Computed values

Within rVV10, Mg2 Sb2 Yb1 in #164 is found to have a formation energy of -0.7 eV/atom.
Al1 Ca2 Ge1 in #63 was studied in MS-B86bl, where its volume equals 25 A^3/atom.
Within CHGNet 0.3.0 (machine-learned potential), Al2 Co3 Ge2 in #71 (-1% (100) biaxial strain) is found to have a frequency of the lowest Γ-point optical mode (negative values denote imaginary frequencies) of 76.72 1/cm.
O6 Ru2 Sr1 in #162 (+1.6% (10-10) biaxial strain) was studied in r²SCAN, where its energy relative to the unstrained structure equals 2.540 meV per atom and its mean in-plane stress (negative in compression) equals 1.927 GPa.
Within r²SCAN, PdAl2 in Fm-3m (+2.25% shear strain between [110] and [001]) is found to have a calculated band gap of 0.0 eV.
CrRu2Ga in Fm-3m was studied in r2SCAN-L, where its electronic DOS in a window of about ±0.2 eV centered on the Fermi energy equals 1.049 states/eV per atom, its ⟨vF⟩ equals 1.786 10⁵ m/s, its spin polarization near the Fermi level equals 76.74 % and its maximum atom-resolved spin moment equals 1.578 μ_B.
ordered AlP0.8Sb0.2 in #82 (-3% (001) biaxial strain) was studied in r²SCAN, where its frequency of the lowest Γ-point optical mode (negative values denote imaginary frequencies) equals 122.5 1/cm, its mean κ_lat (T = 300 K) equals 32.37 W/m·K, its basal-plane (⊥ c) lattice thermal conductivity at T = 300 K equals 32.40 W/m·K, its c-axis component of the lattice thermal conductivity tensor at 300 K equals 32.30 W/m·K and its mean phonon thermal conductivity κph at 300 K, excluding phonon-isotope scattering equals 32.70 W/m·K.
pyrochlore Lu2V2O7 in #227 was studied in r²SCAN, where its volume equals 11 A^3/atom.
Within GGA-PBEsol, In1 Pd1 Sb1 in #156 is found to have a frequency of the lowest Γ-point optical mode (negative values denote imaginary frequencies) of 82.84 1/cm.
Within GGA-PBEsol, Ag1 Pt1 in #129 is found to have an electronic DOS in a window of about ±0.2 eV centered on the Fermi energy of 0.873 states/eV per atom, a ⟨vF⟩ of 4.057 10⁵ m/s, a Drude plasma energy ħω_p averaged over directions of 6.023 eV, an intraband plasma frequency ωp (E ∥ ab) of 6.733 eV, an ωp ∥ c of 4.263 eV and a mean ρ0 × λ over crystal directions of 8.194 10⁻¹⁶ Ω m².
ordered Mo0.4W0.6C in #38 (same cell size and shape as Ta2W3C5) was studied in HSE, where its electronic DOS in a window of about ±0.2 eV centered on the Fermi energy equals 0.124 states/eV per atom.
Within r²SCAN, Al1 Sc4 Zr1 in #123 is found to have a c-axis resistivity–mean free path product of 26.81 10⁻¹⁶ Ω m².
Within GGA-PBEsol, Al3 Cu1 Si2 Zr3 in #189 is found to have a G_VRH of 80.36 GPa, a Young's modulus (Voigt–Reuss–Hill average) of 201.5 GPa, an elastic stiffness coefficient c11 of 224.0 GPa, an elastic stiffness coefficient c12 of 97.46 GPa, an elastic stiffness coefficient c13 of 91.59 GPa and an elastic stiffness coefficient c33 of 217.0 GPa.
S4 Se4 Sn2 W1 Zr1 in #2 was studied in r2SCAN+D3(BJ)-ATM (remark: doubtful: the cell and its end members may not have kept one structure), where its mixing enthalpy with respect to C2/m ZrWSn2S8 and C2/m ZrWSn2Se8 equals -1.163 meV per atom.
Within PET-OMat-S (machine-learned potential), Ga2 In1 N1 Sb2 in #8 (remark: without LO-TO splitting) is found to have an ω_max(Γ) of 518 1/cm.
Within DD-RSH-CAM, Ca1 Hg1 O2 in #194 is found to have a calculated minimum direct band gap of 5.151 eV.
Sc4HfTiIn6 in I4/mmm (+2.25% biaxial strain in the (001) plane, other dimensions held) was studied in r²SCAN, where its spin polarization near the Fermi level equals 18.91 % and its maximum atom-resolved spin moment equals 1.008 μ_B.
SnGe5Si2 in Cmm2 (+3% biaxial strain in the (001) plane) was studied in GGA-PBEsol, where its frequency of the lowest Γ-point optical mode (negative values denote imaginary frequencies) equals 66.55 1/cm.
Nb1 S4 Se1 in #15 was studied in r2SCAN+D3(BJ), where its volume equals 23 A^3/atom.
Cl6 In2 Na1 Y1 in #146 was studied in evGW@r2SCAN, where its calculated minimum direct band gap equals 6.526 eV.
Cu2 Hf1 Se4 Zn1 in #121 was studied in B3PW91, where its calculated minimum direct band gap equals 2.342 eV.
Within r²SCAN, Ge2 O8 Ta1 Y1 in #119 is found to have a calculated band gap of 4.1 eV.
Al2 B3 N5 in #44 (+1% (001) biaxial strain) was studied in r²SCAN (remark: without LO-TO splitting), where its ω_max(Γ) equals 1060 1/cm.
B2 O6 Pb1 Zr1 in #148 was studied in LDA, where its direction-averaged hole mass mh (harmonic mean) equals 1.590 mₑ.
Within GGA-PBEsol, Pb6 S1 Se1 Te4 in #12 (remark: doubtful) is found to have an electron band mass of 0.12 mₑ.
C1 Cu1 Ir1 La2 in #123 was studied in optB88-vdW (remark: doubtful: it includes the strain energy of another functional's geometry), where its formation energy equals -0.4 eV/atom.
Within r²SCAN, InAl3P3As in P3m1 is found to have a calculated minimum direct band gap of 2.063 eV.
Ge1 Ni5 Si1 in #123 was studied in BLYP, where its volume equals 12 A^3/atom.
Within SevenNet-l3i5 (machine-learned potential), GaSiIO6 in P312 (remark: without LO-TO splitting) is found to have an ω_max(Γ) of 632 1/cm.
In2 Ni1 Pd1 Ti2 Zn2 in #115 was studied in AM05, where its electronic DOS in a window of about ±0.2 eV centered on the Fermi energy equals 0.533 states/eV per atom.
Fe1 Nb5 in #123 was studied in HSE, where its volume equals 17 A^3/atom.
Within GGA-PBEsol, TaGa2Al in I-4m2 is found to have a room-temperature resistivity of 27 uOhm cm.